compound	system	theory	remark	result
slab model of the orthorhombic Pca21 HfO2 (100) surface (free-standing, 6 cation layers)	spontaneous polarization along c, 1×2 cell, bare surfaces, co-doped with 1 Nb (on Hf) and 1 N (on O) per 51 Å², dopants in the outermost cation plane	r²SCAN+rVV10	not checked against measurements; the doped film is only metastable; the k-mesh can miss a band edge	ionisation potential of the dopant-side surface 7.39 eV; ionization potential on the side away from the dopants 7.67 eV; χ (dopant-side surface) 3.72 eV; electron affinity (EA) at the face farther from the dopants 4.00 eV; calculated bandgap (counting any surface states) 3.68 eV
unsupported 7-cation-layer slab model of the (0001) surface of α-Al2O3 (corundum, R-3c)	Miller indices for a 4.8 × 4.8 × 13.0 Å cell, 2×2 supercell, unpassivated, 2 Ca_Al + 1 V_O per 78 Å² cell, dopants in the central layers	r²SCAN+rVV10	not checked against measurements; includes a lasting rearrangement of the host; the k-mesh can miss a band edge	E_vac − E_VBM at the surface with the higher E_vac 6.37 eV; surface ionization potential on the side where the vacuum level lies lower 5.94 eV; electron affinity referenced to the higher of the slab's two vacuum levels 1.86 eV; electron affinity (E_vac − EC), lower-E_vac surface 1.43 eV; calculated bandgap (counting any surface states) 4.51 eV
a free-standing (211) film of 5 cation layers cut from antipolar orthorhombic (Pbca) Hf0.5Zr0.5O2	indexed on a 10.0 × 5.2 × 5.1 Å cell, Hf and Zr in alternate planes, with 3 HF taken up on each face per 90 Å² cell	one-shot HSE06 on r²SCAN+rVV10 orbitals and geometries	this method missed its lab check; sensitive to the arrangement of H; the k-mesh can miss a band edge	bulk-referenced ionization potential on the side with the higher vacuum level 8.68 eV; E_vac − E_VBM(bulk) on the side with the lower vacuum level 7.99 eV
M-phase (P21/c) ZrO2 (-111) film with 6 layers of metal ions and vacuum on both sides	bare slab, 2 Sm_Zr + 1 V_O per 44 Å² cell, Sm in the 2nd cation layer	one-shot HSE06 on r²SCAN+rVV10 orbitals and geometries	not checked against measurements; includes a move of the O vacancy to the surface; the k-mesh can miss a band edge; 4f levels left out	ionisation potential of the dopant-side surface 7.33 eV; ionization potential on the side away from the dopants 7.59 eV; χ (dopant-side surface) 2.10 eV; electron affinity (EA) at the face farther from the dopants 2.36 eV; calculated bandgap (counting any surface states) 5.23 eV
6-cation-layer CeO2(111) slab (fluorite, Fm-3m) in vacuum	1×2 cell, bare, 2 Gd on Ce sites and 1 O vacancy per 102 Å² cell, dopants in the outermost cation layer	r²SCAN+rVV10	not checked against measurements; the k-mesh can miss a band edge; 4f levels left out	ionisation potential of the dopant-side surface 6.22 eV; ionization potential on the side away from the dopants 6.53 eV; χ (dopant-side surface) 4.18 eV; electron affinity (EA) at the face farther from the dopants 4.49 eV; calculated bandgap (counting any surface states) 2.04 eV
a free-standing (101) film of 6 cation layers cut from anatase (I41/amd) TiO2	2×1 cell, bare, doped with 1 Zr for Ti per 39 Å² cell, dopants in the middle layers	r²SCAN+rVV10	not checked against measurements; the k-mesh can miss a band edge	E_vac − E_VBM at the surface with the higher E_vac 7.72 eV; surface ionization potential on the side where the vacuum level lies lower 7.66 eV; electron affinity referenced to the higher of the slab's two vacuum levels 5.08 eV; electron affinity (E_vac − EC), lower-E_vac surface 5.01 eV; calculated bandgap (counting any surface states) 2.65 eV
free-standing HfO2 slab (parent phase: non-polar orthorhombic Pbcn, orientation: (011), cation layers: 8)	reference cell for hkl: 4.9 × 5.7 × 5.2 Å, adsorbate loading per face: 3 H2O per 38 Å²	one-shot HSE06 on r²SCAN+rVV10 orbitals and geometries	not checked against measurements; sensitive to the arrangement of H; the k-mesh can miss a band edge	ionization energy averaged over both surfaces 7.36 eV; depth of the conduction band minimum below the vacuum level, averaged over both faces 0.83 eV; calculated bandgap (counting any surface states) 6.53 eV
a free-standing (111) film of 6 cation layers cut from polar orthorhombic (Pca21) ZrO2	polar axis c, with 1 × (OH⁻ added on the positive face and H⁺ added on the negative face), doped with 2 N for O and 1 O vacancy per 46 Å² cell, dopants in the outermost cation layer at the polarization's negative face	r²SCAN+rVV10	not checked against measurements; includes a lasting rearrangement of the host; sensitive to the arrangement of H; the k-mesh can miss a band edge	ionization potential of the positively poled surface 6.24 eV; ionization energy of the negative polar surface 6.03 eV; electron affinity (positive polarization face) 2.49 eV; P− surface electron affinity 2.28 eV; calculated bandgap (counting any surface states) 3.75 eV
unsupported monoclinic θ-Al2O3(010) film (C2/m, 10 cation layers)	reference cell for hkl: 11.8 × 2.9 × 5.6 Å, adsorbate loading per face: 3 HF per 64 Å²	r²SCAN+rVV10	not checked against measurements; sensitive to the arrangement of H; the k-mesh can miss a band edge	ionization energy averaged over both surfaces 8.28 eV; depth of the conduction band minimum below the vacuum level, averaged over both faces 3.04 eV; calculated bandgap (counting any surface states) 5.24 eV
free-standing rutile (P42/mnm) SnO2(100) slab with 6 cation layers	p(2×1), 1 × (3 O → 2 N) per face per 30 Å² cell	r²SCAN+rVV10	the same calculation in HSE06 missed its lab check; the k-mesh can miss a band edge	bulk-referenced ionization potential (average of the two surfaces) 6.95 eV
isolated slab with 6 metal-atom layers built from bulk P42/nmc ZrO2 in the (101) orientation	(hkl) relative to a 3.6 Å × 3.6 Å × 5.2 Å cell, 1 × 2 in-plane supercell, adsorbate-free, 2 La on Zr sites with 1 V_O per 91 Å² cell, dopants one cation layer below the surface	one-shot HSE06 on r²SCAN+rVV10 orbitals and geometries	not checked against measurements; the k-mesh can miss a band edge	ionisation potential of the dopant-side surface 7.20 eV; ionization potential on the side away from the dopants 8.05 eV; χ (dopant-side surface) 1.95 eV; electron affinity (EA) at the face farther from the dopants 2.80 eV; calculated bandgap (counting any surface states) 5.25 eV
6-cation-layer CeO2(100) slab (fluorite, Fm-3m) in vacuum	29 Å² surface cell, 1 HF added to each of the top and bottom faces	r²SCAN+rVV10	not checked against measurements; sensitive to the arrangement of H; the k-mesh can miss a band edge	ionization energy averaged over both surfaces 7.58 eV; depth of the conduction band minimum below the vacuum level, averaged over both faces 5.41 eV; calculated bandgap (counting any surface states) 2.16 eV